According to rev-vdW-DF2, Al(iPr-amd)(C$_{2}$H$_{5}$)$_{2}$/NiAl(110) (Al/Ni termination) (iPr-amd: N,N'-diisopropylacetamidinate) has a d$_{max}$(Al-C) within the adsorbate of 2.37 Å, a maximum C–C bond distance in the adsorbate of 1.54 Å, a d$_{max}$(Al-N) within the adsorbate of 1.95 Å and a d$_{max}$(C-N) within the adsorbate of 1.46 Å.